Computed values

## bare Al(111), reaction Si2H6 → SiH3* + SiH3* (dissociative adsorption), 1.10 nm² cell
transition-state theory on RPBE//r2SCAN+rVV10 results
remark: r2SCAN+rVV10 missed its lab check on barriers; a lower path may exist
log10 of the rate of crossing the barrier in s⁻¹ (from the gas at 1 Torr, per free site, 100 °C): -15.8
log10 of the rate of crossing the barrier in s⁻¹ (from the gas at 1 Torr, per free site, 200 °C): -11.7
log10 of the rate of crossing the barrier in s⁻¹ (from the gas at 1 Torr, per free site, 300 °C): -9.0
log10 of the rate of crossing the barrier in s⁻¹ (from the gas at 1 Torr, per free site, 400 °C): -7.1

## SiO2 (amorphous, F coverage 4.1 nm⁻²), etch step (*O)2SiF2 + CH3F(g) → (*O)SiF3 + *OCH3 (CH3F breaking the Si-O back bond; once the site has reacted with 1 HF), Si site, starting coordination 2 F (1.56, 1.57 Å) + 2 O (1.60, 1.60 Å), rupture of the 1.60 Å bond, lateral cell area 1.45 nm²
transition-state theory on rev-vdW-DF2//r2SCAN+rVV10 results
remark: r2SCAN+rVV10 missed its lab check on barriers; one patch of a glass that a learned potential made; one site of one small amorphous model; the surface is metastable, as it has a lower form
log10 of the rate of crossing the barrier in s⁻¹ (from the gas at 1 Torr, per free site, 25 °C): -32.2
log10 of the rate of crossing the barrier in s⁻¹ (from the gas at 1 Torr, per free site, 250 °C): -17.6
log10 of the rate of crossing the barrier in s⁻¹ (from the gas at 1 Torr, per free site, 600 °C): -9.7
log10 of the rate constant of crossing the barrier in s⁻¹ (from the adsorbed state, 25 °C): -25.7
log10 of the rate constant of crossing the barrier in s⁻¹ (from the adsorbed state, 250 °C): -9.6
log10 of the rate constant of crossing the barrier in s⁻¹ (from the adsorbed state, 600 °C): -1.0

## Si0.5Ge0.5(100)-(2×1) with one Cl per dimer atom, etch step H(g) → H (on its neighbour Si), with the surface's Si-Si parted (the first reaction of H• near the Si-Si back bond of (*GeCl)(*Si)2SiCl), near the site: one Si atom starts bonded to Si at 2.36, Si at 2.36, Si at 2.39, Ge at 2.41 Å, 1.22 nm² cell
transition-state theory on RPBE//r2SCAN+rVV10 results
remark: r2SCAN+rVV10 missed its lab check on barriers; another bond may react more easily; one random arrangement of the alloy; semilocal DFT tends to lower or remove radicals' barriers; the saddle may be that of another motion
log10 of the rate of crossing the barrier in s⁻¹ (from the gas at 1 Torr, per free site, 25 °C): 1.7
log10 of the rate of crossing the barrier in s⁻¹ (from the gas at 1 Torr, per free site, 250 °C): 3.3
log10 of the rate of crossing the barrier in s⁻¹ (from the gas at 1 Torr, per free site, 600 °C): 4.1

## slab of Si(111) whose top-layer atoms are each capped with one H, etch step (*Si)GeBr3 + HBr(g) → *SiH + GeBr4(g) (HBr breaking the last Ge-Si back bond), in-plane cell area of 1.15 nm²
transition-state theory on r2SCAN+rVV10 results
remark: this method missed its lab check on barriers
log10 of the rate of crossing the barrier in s⁻¹ (from the gas at 1 Torr, per free site, 25 °C): -28.2
log10 of the rate of crossing the barrier in s⁻¹ (from the gas at 1 Torr, per free site, 250 °C): -14.8
log10 of the rate of crossing the barrier in s⁻¹ (from the gas at 1 Torr, per free site, 600 °C): -7.6
log10 of the rate constant of crossing the barrier in s⁻¹ (from the adsorbed state, 25 °C): -22.4
log10 of the rate constant of crossing the barrier in s⁻¹ (from the adsorbed state, 250 °C): -7.6

## otherwise clean AlAs(110), reaction AsH3(g) + CH3* → AsH2* + CH4(g) (exchange with a surface group; the molecule's H atom bonds to the surface group's C atom, and the rest of the molecule stays on the surface) at a surface Al atom, a neighbouring As bears H, 1.36 nm² cell
transition-state theory on r2SCAN+rVV10 results
remark: not checked against measurements
log10 of the rate of crossing the barrier in s⁻¹ (from the gas at 1 Torr, per free site, 400 °C): 1.2
log10 of the rate of crossing the barrier in s⁻¹ (from the gas at 1 Torr, per free site, 550 °C): 1.3
log10 of the rate of crossing the barrier in s⁻¹ (from the gas at 1 Torr, per free site, 700 °C): 1.4
log10 of the rate constant of crossing the barrier in s⁻¹ (from the adsorbed state, 400 °C): 5.3
log10 of the rate constant of crossing the barrier in s⁻¹ (from the adsorbed state, 550 °C): 6.4
log10 of the rate constant of crossing the barrier in s⁻¹ (from the adsorbed state, 700 °C): 7.2

## otherwise clean AlSb(110), reaction H2(g) + Cl* → H* + HCl(g) (exchange with a surface group; the molecule's H atom bonds to the surface group's Cl atom, and the rest of the molecule stays on the surface) at a surface Al atom, a neighbouring Sb bears H, 1.61 nm² cell
transition-state theory on RPBE//r2SCAN+rVV10 results
remark: not checked against measurements
log10 of the rate of crossing the barrier in s⁻¹ (from the gas at 1 Torr, per free site, 400 °C): -8.7
log10 of the rate of crossing the barrier in s⁻¹ (from the gas at 1 Torr, per free site, 550 °C): -6.4
log10 of the rate of crossing the barrier in s⁻¹ (from the gas at 1 Torr, per free site, 700 °C): -4.8

## Ge(110) whose top-layer Ge atoms each carry one H, etch step Cl2(g) → Cl (on a further H) + Cl (on the site's own Ge and its neighbour Ge), with the surface's Ge-Ge (the named bond) and Ge-Ge and Ge-H parted, which frees HCl (the first reaction of Cl2 near the Ge-Ge back bond of (*Ge)(*GeH)GeCl2; once the site has reacted with 1 HCl), cell area 1.36 nm²
transition-state theory on rev-vdW-DF2//r2SCAN+rVV10 results
remark: r2SCAN+rVV10 missed its lab check on barriers; a lower path may exist; another bond may react more easily
log10 of the rate of crossing the barrier in s⁻¹ (from the gas at 1 Torr, per free site, 25 °C): 3.5
log10 of the rate of crossing the barrier in s⁻¹ (from the gas at 1 Torr, per free site, 250 °C): 3.2
log10 of the rate of crossing the barrier in s⁻¹ (from the gas at 1 Torr, per free site, 600 °C): 3.1
log10 of the rate constant of crossing the barrier in s⁻¹ (from the adsorbed state, 25 °C): 9.0
log10 of the rate constant of crossing the barrier in s⁻¹ (from the adsorbed state, 250 °C): 10.5
log10 of the rate constant of crossing the barrier in s⁻¹ (from the adsorbed state, 600 °C): 11.2

## hydroxylated α-Al2O3(0001), with 15.3 bridging OH per nm², reaction O-H* + BMe3 → O-BMe2* + CH4 (first ligand exchange), simulation cell of area 1.37 nm²
transition-state theory on rev-vdW-DF2//r2SCAN+rVV10 results
remark: r2SCAN+rVV10 missed its lab check on barriers
log10 of the rate of crossing the barrier in s⁻¹ (from the gas at 1 Torr, per free site, 100 °C): -13.5
log10 of the rate of crossing the barrier in s⁻¹ (from the gas at 1 Torr, per free site, 200 °C): -10.9
log10 of the rate of crossing the barrier in s⁻¹ (from the gas at 1 Torr, per free site, 300 °C): -9.2
log10 of the rate of crossing the barrier in s⁻¹ (from the gas at 1 Torr, per free site, 400 °C): -8.0
log10 of the rate constant of crossing the barrier in s⁻¹ (from the adsorbed state, 100 °C): -7.2
log10 of the rate constant of crossing the barrier in s⁻¹ (from the adsorbed state, 200 °C): -3.5

## amorphous Si2N2O with 1.7 NH2, 3.4 OH and 3.4 NH per nm², etch step (*N)(*O)2SiF + HF(g) → (*O)2SiF2 + *NH (HF breaking the Si-N back bond), at the Si that starts bonded to F at 1.59, O at 1.62, O at 1.62 and N at 1.70 Å, whose 1.70 Å bond breaks, 1.18 nm² cell
transition-state theory on HSE06-D3(BJ)//r2SCAN+rVV10 results
remark: r2SCAN+rVV10 missed its lab check on barriers; its edge-sharing tetrahedra may be unusually reactive; one patch of a glass that a learned potential made; one site of one small amorphous model; the surface is metastable, as it has a lower form
log10 of the rate of crossing the barrier in s⁻¹ (from the gas at 1 Torr, per free site, 250 °C): -4.9
log10 of the rate of crossing the barrier in s⁻¹ (from the gas at 1 Torr, per free site, 600 °C): -1.9
log10 of the rate constant of crossing the barrier in s⁻¹ (from the adsorbed state, 25 °C): -12.6
log10 of the rate constant of crossing the barrier in s⁻¹ (from the adsorbed state, 250 °C): -1.7
log10 of the rate constant of crossing the barrier in s⁻¹ (from the adsorbed state, 600 °C): 4.2

## β-Si3N4(0001) (θ_F = 6.0 nm⁻², θ_NH = 6.0 nm⁻²), ligand transfer F* + SiCl3(CH3) → Cl* + SiFCl2(CH3), which hands Cl to a top Si atom (originally bonded to 3 N and 1 F), cell area 1.50 nm²
transition-state theory on ωB97M-V//r2SCAN+rVV10 with a CCSD(T) cluster correction results
remark: r2SCAN+rVV10 missed its lab check on barriers
log10 of the rate of crossing the barrier in s⁻¹ (from the gas at 1 Torr, per free site, 150 °C): -24.8
log10 of the rate of crossing the barrier in s⁻¹ (from the gas at 1 Torr, per free site, 250 °C): -20.0
log10 of the rate of crossing the barrier in s⁻¹ (from the gas at 1 Torr, per free site, 350 °C): -16.7
log10 of the rate constant of crossing the barrier in s⁻¹ (from the adsorbed state, 150 °C): -18.0
log10 of the rate constant of crossing the barrier in s⁻¹ (from the adsorbed state, 250 °C): -12.4
log10 of the rate constant of crossing the barrier in s⁻¹ (from the adsorbed state, 350 °C): -8.6

## clean GaSb(110), reaction Zn(CH3)2(g) → ZnCH3* + CH3* (dissociative adsorption; ZnCH3 goes to the Sb atom and CH3 to the Ga atom) at two bonded surface atoms (bare Ga and bare Sb), 1.58 nm² cell
transition-state theory on r2SCAN+rVV10 results
remark: this method missed its lab check on barriers
log10 of the rate of crossing the barrier in s⁻¹ (from the gas at 1 Torr, per free site, 550 °C): 4.4
log10 of the rate of crossing the barrier in s⁻¹ (from the gas at 1 Torr, per free site, 700 °C): 4.1
log10 of the rate constant of crossing the barrier in s⁻¹ (from the adsorbed state, 400 °C): 10.7
log10 of the rate constant of crossing the barrier in s⁻¹ (from the adsorbed state, 550 °C): 11.1
log10 of the rate constant of crossing the barrier in s⁻¹ (from the adsorbed state, 700 °C): 11.3

## bare GaAs(111)B surface in its (2×2) phase, reaction HCl(g) → Cl* + H* (dissociative adsorption) at two atoms of one trimer (bare As and bare As), surface supercell of 1.66 nm²
transition-state theory on r2SCAN+rVV10 results
remark: this method missed its lab check on barriers; a lower path may exist
log10 of the rate of crossing the barrier in s⁻¹ (from the gas at 1 Torr, per free site, 400 °C): -4.8
log10 of the rate of crossing the barrier in s⁻¹ (from the gas at 1 Torr, per free site, 550 °C): -3.2
log10 of the rate of crossing the barrier in s⁻¹ (from the gas at 1 Torr, per free site, 700 °C): -2.2
log10 of the rate constant of crossing the barrier in s⁻¹ (from the adsorbed state, 400 °C): 2.2
log10 of the rate constant of crossing the barrier in s⁻¹ (from the adsorbed state, 550 °C): 4.1
log10 of the rate constant of crossing the barrier in s⁻¹ (from the adsorbed state, 700 °C): 5.4

## clean InP(110) slab, etch step CH2F2(g) → CH2F (on 1 P) + F (on 1 In) (CH2F2 breaking its C-F bond), cell area 1.47 nm²
transition-state theory on rev-vdW-DF2//r2SCAN+rVV10 results
remark: not checked against measurements
log10 of the rate of crossing the barrier in s⁻¹ (from the gas at 1 Torr, per free site, 25 °C): -8.0
log10 of the rate of crossing the barrier in s⁻¹ (from the gas at 1 Torr, per free site, 250 °C): -3.9
log10 of the rate of crossing the barrier in s⁻¹ (from the gas at 1 Torr, per free site, 600 °C): -1.4
log10 of the rate constant of crossing the barrier in s⁻¹ (from the adsorbed state, 25 °C): -2.0
log10 of the rate constant of crossing the barrier in s⁻¹ (from the adsorbed state, 250 °C): 3.8
log10 of the rate constant of crossing the barrier in s⁻¹ (from the adsorbed state, 600 °C): 7.0

## LiF (100), ligand transfer F* + SOCl2 → Cl* + SOFCl, which hands Cl to a top Li atom (originally bonded to 5 F), cell area 1.18 nm²
transition-state theory on HSE06-D3(BJ)//r2SCAN+rVV10 results
remark: r2SCAN+rVV10 missed its lab check on barriers; a lower path may exist; this method's largest rise lies between other states
log10 of the rate of crossing the barrier in s⁻¹ (from the gas at 1 Torr, per free site, 150 °C): -7.2
log10 of the rate of crossing the barrier in s⁻¹ (from the gas at 1 Torr, per free site, 250 °C): -5.7
log10 of the rate of crossing the barrier in s⁻¹ (from the gas at 1 Torr, per free site, 350 °C): -4.7
log10 of the rate constant of crossing the barrier in s⁻¹ (from the adsorbed state, 150 °C): -1.6
log10 of the rate constant of crossing the barrier in s⁻¹ (from the adsorbed state, 250 °C): 1.0
log10 of the rate constant of crossing the barrier in s⁻¹ (from the adsorbed state, 350 °C): 2.8

## LaF3 (0001), ligand transfer F* + Ga(CH3)3 → CH3* + GaF(CH3)2, which hands CH3 to a top La atom (originally bonded to 9 F), cell area 1.33 nm²
transition-state theory on RPBE//r2SCAN+rVV10 results
remark: r2SCAN+rVV10 missed its lab check on barriers; a higher saddle may lie on the way; a lower path may exist
log10 of the rate of crossing the barrier in s⁻¹ (from the gas at 1 Torr, per free site, 150 °C): -23.9
log10 of the rate of crossing the barrier in s⁻¹ (from the gas at 1 Torr, per free site, 250 °C): -19.5
log10 of the rate of crossing the barrier in s⁻¹ (from the gas at 1 Torr, per free site, 350 °C): -16.5

## clean InN(0001)-2×2 with In adatoms, reaction C3H8(g) → CH(CH3)2* + H* (dissociative adsorption; CH(CH3)2 goes to the In adatom and H to the In rest atom) at an adatom and the nearest rest atom (bare In and bare In), 1.30 nm² cell
transition-state theory on RPBE//r2SCAN+rVV10 results
remark: r2SCAN+rVV10 missed its lab check on barriers; its electronic state is in doubt; the path was followed in a higher electronic state
log10 of the rate of crossing the barrier in s⁻¹ (from the gas at 1 Torr, per free site, 400 °C): -12.9
log10 of the rate of crossing the barrier in s⁻¹ (from the gas at 1 Torr, per free site, 550 °C): -10.1
log10 of the rate of crossing the barrier in s⁻¹ (from the gas at 1 Torr, per free site, 700 °C): -8.2

## hydroxylated (110) face of rutile SnO2 with 4.7 terminal OH and 4.7 bridging OH per nm², reaction O-InEt2* + H2O → O-InEt(OH)* + C2H6 (co-reactant's ligand exchange; following O-H* + InEt3 → O-InEt2* + C2H6; the grafted In is bonded to one O and one OH of the surface), surface supercell of 1.29 nm²
transition-state theory on r2SCAN+rVV10 results
remark: this method missed its lab check on barriers; a higher saddle may lie on the way; sensitive to the slab's thickness
log10 of the rate of crossing the barrier in s⁻¹ (from the gas at 1 Torr, per free site, 100 °C): 1.0
log10 of the rate of crossing the barrier in s⁻¹ (from the gas at 1 Torr, per free site, 200 °C): 1.2
log10 of the rate of crossing the barrier in s⁻¹ (from the gas at 1 Torr, per free site, 300 °C): 1.4
log10 of the rate of crossing the barrier in s⁻¹ (from the gas at 1 Torr, per free site, 400 °C): 1.5
log10 of the rate constant of crossing the barrier in s⁻¹ (from the adsorbed state, 100 °C): 2.3
log10 of the rate constant of crossing the barrier in s⁻¹ (from the adsorbed state, 200 °C): 4.6

## a-Ta2O5 with 4.7 OH/nm², reaction O-Ta(NMe2)4* + H2O → O-Ta(NMe2)3(OH)* + HNMe2 (co-reactant's ligand exchange; following O-H* + Ta(NMe2)5 → O-Ta(NMe2)4* + HNMe2; the grafted Ta is bonded to one O and one OH of the surface), surface supercell of 1.27 nm²
transition-state theory on rev-vdW-DF2//r2SCAN+rVV10 results
remark: r2SCAN+rVV10 missed its lab check on barriers; a barrierless path may exist; one patch of a glass that a learned potential made; the products lie above the transition state
log10 of the rate of crossing the barrier in s⁻¹ (from the gas at 1 Torr, per free site, 100 °C): 2.4
log10 of the rate of crossing the barrier in s⁻¹ (from the gas at 1 Torr, per free site, 200 °C): 2.2
log10 of the rate of crossing the barrier in s⁻¹ (from the gas at 1 Torr, per free site, 300 °C): 2.1
log10 of the rate of crossing the barrier in s⁻¹ (from the gas at 1 Torr, per free site, 400 °C): 2.1

## hydroxylated bixbyite In2O3(111) with 3.4×10¹⁴ cm⁻² bridging OH groups, reaction O-GaEt2* + H2O → O-GaEt(OH)* + C2H6 (co-reactant's ligand exchange; following O-H* + GaEt3 → O-GaEt2* + C2H6; the grafted Ga is bonded to one O and one OH of the surface), surface supercell of 1.78 nm²
transition-state theory on ωB97M-V//r2SCAN+rVV10 results
remark: r2SCAN+rVV10 missed its lab check on barriers; a higher saddle may lie on the way; the barrier may be largely the molecule's release from another site
log10 of the rate of crossing the barrier in s⁻¹ (from the gas at 1 Torr, per free site, 200 °C): -2.1
log10 of the rate of crossing the barrier in s⁻¹ (from the gas at 1 Torr, per free site, 300 °C): -1.4
log10 of the rate of crossing the barrier in s⁻¹ (from the gas at 1 Torr, per free site, 400 °C): -0.9
log10 of the rate constant of crossing the barrier in s⁻¹ (from the adsorbed state, 100 °C): -5.3
log10 of the rate constant of crossing the barrier in s⁻¹ (from the adsorbed state, 200 °C): -1.4
log10 of the rate constant of crossing the barrier in s⁻¹ (from the adsorbed state, 300 °C): 1.1

## amorphous HfO2 with 6.7 OH per nm², reaction O-Zr(C5H5)(NMe2)2* + H2O → O-Zr(C5H5)(NMe2)(OH)* + HNMe2 (co-reactant's ligand exchange; following O-H* + ZrCp(NMe2)3 → O-Zr(C5H5)(NMe2)2* + HNMe2; the grafted Zr is bonded to one O and one OH of the surface), 1.19 nm² cell
transition-state theory on RPBE//r2SCAN+rVV10 results
remark: r2SCAN+rVV10 missed its lab check on barriers; one patch of a glass that a learned potential made
log10 of the rate of crossing the barrier in s⁻¹ (from the gas at 1 Torr, per free site, 100 °C): -5.0
log10 of the rate of crossing the barrier in s⁻¹ (from the gas at 1 Torr, per free site, 200 °C): -3.6
log10 of the rate of crossing the barrier in s⁻¹ (from the gas at 1 Torr, per free site, 300 °C): -2.7
log10 of the rate of crossing the barrier in s⁻¹ (from the gas at 1 Torr, per free site, 400 °C): -2.1
log10 of the rate constant of crossing the barrier in s⁻¹ (from the adsorbed state, 100 °C): 3.6

## otherwise hydrogen-terminated diamond(111), reaction H(g) + F* → HF(g) (abstraction by a radical) at a surface C atom, H adsorbed on a neighbouring C atom, 0.88 nm² slab cell
transition-state theory on ωB97M-V//r2SCAN+rVV10 results
remark: r2SCAN+rVV10 missed its lab check on barriers
log10 of the rate of crossing the barrier in s⁻¹ (from the gas at 1 Torr, per free site, 700 °C): 0.4
log10 of the rate of crossing the barrier in s⁻¹ (from the gas at 1 Torr, per free site, 900 °C): 1.4
log10 of the rate of crossing the barrier in s⁻¹ (from the gas at 1 Torr, per free site, 1100 °C): 2.1

## 4H-SiC(0001) fully OH-covered, one OH per top Si atom, reaction O-H* + InMe3 → O-InMe2* + CH4 (first ligand exchange), simulation cell of area 0.98 nm²
transition-state theory on HSE06-D3(BJ)//r2SCAN+rVV10 results
remark: r2SCAN+rVV10 missed its lab check on barriers; on the hexagonally stacked one of this polytype's two terraces
log10 of the rate of crossing the barrier in s⁻¹ (from the gas at 1 Torr, per free site, 100 °C): 1.0
log10 of the rate of crossing the barrier in s⁻¹ (from the gas at 1 Torr, per free site, 200 °C): 0.7
log10 of the rate of crossing the barrier in s⁻¹ (from the gas at 1 Torr, per free site, 300 °C): 0.5
log10 of the rate of crossing the barrier in s⁻¹ (from the gas at 1 Torr, per free site, 400 °C): 0.4
log10 of the rate constant of crossing the barrier in s⁻¹ (from the adsorbed state, 100 °C): 5.3
log10 of the rate constant of crossing the barrier in s⁻¹ (from the adsorbed state, 200 °C): 6.8

## m-WO3(001) (clean), reaction TiCl4 → TiCl3* + Cl* (dissociative adsorption), surface supercell of 1.08 nm²
transition-state theory on rev-vdW-DF2//r2SCAN+rVV10 results
remark: r2SCAN+rVV10 missed its lab check on barriers
log10 of the rate of crossing the barrier in s⁻¹ (from the gas at 1 Torr, per free site, 200 °C): 4.0
log10 of the rate of crossing the barrier in s⁻¹ (from the gas at 1 Torr, per free site, 300 °C): 3.3
log10 of the rate of crossing the barrier in s⁻¹ (from the gas at 1 Torr, per free site, 400 °C): 2.9
log10 of the rate constant of crossing the barrier in s⁻¹ (from the adsorbed state, 100 °C): 7.0
log10 of the rate constant of crossing the barrier in s⁻¹ (from the adsorbed state, 200 °C): 8.2
log10 of the rate constant of crossing the barrier in s⁻¹ (from the adsorbed state, 300 °C): 9.0

## fluorinated monoclinic ZrO2(-111), with 18.0 F per nm², ligand transfer F* + SiCl3(CH3) → Cl* + SiFCl2(CH3), which hands Cl to a top Zr atom (originally bonded to 5 F and 3 O), 1.33 nm² cell
transition-state theory on r2SCAN+rVV10 results
remark: this method missed its lab check on barriers; a higher saddle may lie on the way; the starting site has a lower form; the surface is metastable, as it has a lower form
log10 of the rate of crossing the barrier in s⁻¹ (from the gas at 1 Torr, per free site, 150 °C): -4.2
log10 of the rate of crossing the barrier in s⁻¹ (from the gas at 1 Torr, per free site, 250 °C): -3.4
log10 of the rate of crossing the barrier in s⁻¹ (from the gas at 1 Torr, per free site, 350 °C): -2.7
log10 of the rate constant of crossing the barrier in s⁻¹ (from the adsorbed state, 150 °C): 1.6
log10 of the rate constant of crossing the barrier in s⁻¹ (from the adsorbed state, 250 °C): 3.5
log10 of the rate constant of crossing the barrier in s⁻¹ (from the adsorbed state, 350 °C): 4.7